DFT results

Task: estimate the PBEsol result for La3AuZn2 (P4/mmm).
Answer: lowest optical phonon at the zone centre (negative if imaginary) 52.98 cm⁻¹

Task: estimate the r²SCAN result for LiUFe4P4 (Cmmm).
Answer: lattice constant a 5.343 Å, lattice constant b 9.081 Å and lattice constant c 5.321 Å

Q: What does r²SCAN give for Sb substituting for Te in CuZn2GaTe4 (I-42m) (1 in 16)?
A: The substitution energy is 1.20 eV.

Q: What does PBEsol give for SrFeN2 (P21/c)?
A: The energy of formation is -0.62 eV/atom.

Task: estimate the PBEsol result for a (110)-oriented MnCo5Ga4 surface (P4/mmm) (6.0-Å-thick slab).
Answer: mean distance to the nearest neighbour 2.405 Å, distance between the film's outermost nuclei 4.391 Å and shortest distance between two atoms 2.347 Å

Q: What does PBEsol give for a (110)-oriented Pt3PdNi4 surface (P4mm) (5.7-Å-thick slab)?
A: The work function is 5.35 eV.

Q: What does PBEsol give for Ba12Al2Zn (I4/m)?
A: The elastic constant C33 is 29.86 GPa, the elastic constant C44 is 11.01 GPa, the highest zone-centre vibration of the computed cell is 181.4 cm⁻¹, the energy of mixing from Ba4Al and Ba4Zn in the I4/m structure is -0.857 meV/atom, the Poisson's ratio (Hill average) is 0.219 and the longitudinal speed of sound in a polycrystal is 2.346 km/s.

Task: estimate the HISS result for SrZnGa2Sn (Imm2).
Answer: computed band gap 0.00 eV

Task: estimate the r²SCAN result for Ag substituting for Sr in Sr2ZrTiO6 (C2/m) (1 in 6).
Answer: lattice constant a 9.755 Å, lattice constant b 5.668 Å, lattice constant c 5.715 Å, mean distance from the doped site to its 5 nearest neighbours 2.351 Å and change in volume per atom -0.519 %

Q: What does HSE06 give for HfZr2PdNiCuAl3 (Pm)?
A: The density of states within about 0.4 eV of the Fermi level is 0.452 states/eV per atom and the energy of mixing from Zr3PdNiCuAl3 and Hf3PdNiCuAl3 in the P-6 structure is -0.930 meV/atom.

Q: What does SCAN+rVV10 give for MgSc3In2 (P4/mmm) (remark: doubtful: it includes the strain energy of another functional's geometry)?
A: The energy of formation is -0.47 eV/atom.

Task: estimate the TM result for a neutral missing S atom (VS) (site 1 of 4) in SnPtS4 (P-3m1) (36-atom supercell, elemental reference states) (remark: doubtful: it includes the strain energy of another functional's geometry).
Answer: defect formation energy 1.87 eV

Task: estimate the HISS result for a (11-20)-oriented In4NP3 surface (P3m1) (6.0-Å-thick slab).
Answer: ionization energy 6.05 eV

Q: What does PBEsol give for Sc4SiGe3O14 (P1)?
A: The computed band gap is 4.34 eV.

Task: estimate the rVV10 result for a free-standing 2D crystal of 14H-PbI2 (3 layers thick).
Answer: cleavage energy 0.26 J/m2

Q: What does r²SCAN+D3(BJ)-ATM+SOC give for a (11-20)-oriented TiNbMo surface (P3m1) (4.5-Å-thick slab)?
A: The work function is 4.41 eV.

Q: What does r²SCAN give for a (001)-oriented Ta3Nb8 surface (C2/m) (12.4-Å-thick slab)?
A: The mean distance to the nearest neighbour is 2.727 Å, the distance between the film's outermost nuclei is 11.36 Å and the shortest distance between two atoms is 2.631 Å.

Q: What does r²SCAN give for a neutral missing Ge atom (VGe) (site 1 of 2) in Al2Ge2O7 (P21/m) (44-site supercell)?
A: The mean outward shift of the defect site's first shell of neighbours is -0.006 Å and the largest shift of a host atom is 0.676 Å.

Q: What does PBEsol give for Mo3WRu10Cu2 (Imm2)?
A: The longitudinal speed of sound in a polycrystal is 6.464 km/s, the transverse speed of sound in a polycrystal is 3.519 km/s and the elastic Debye temperature is 489.9 K.

Task: estimate the PBEsol result for a (001)-oriented orthorhombic LaYO3 surface (Pnma) (11.7-Å-thick slab).
Answer: electron affinity 1.78 eV

Task: estimate the HSE06 result for a substitutional Ga impurity at the Si site (GaSi) (site 4 of 5) in Sn7Si5 (Pm) (substituted fraction x = 1/10).
Answer: computed widest gap near the Fermi level 0.340 eV and computed gap between filled and empty levels 0.000 eV

Task: estimate the PBEsol result for Ti2CoAl3 (P63/mmc).
Answer: density of states within about 0.4 eV of the Fermi level 0.969 states/eV per atom, spin polarisation near the Fermi level 2.48 %, shear modulus (Hill average) 100.2 GPa, Young's modulus (Hill average) 242.2 GPa, elastic constant C11 261.5 GPa and elastic constant C12 66.37 GPa

Q: What does r²SCAN+SOC give for Sr2Ag (I4/mcm)?
A: The density of states within about 0.2 eV of the Fermi level is 0.805 states/eV per atom.

Task: estimate the PBEsol+U result for neutral O in an interstitial position (O_{i}) in Ti5TaC5 (P-1) (33-site supercell).
Answer: density of states within about 0.4 eV of the Fermi level 0.316 states/eV per atom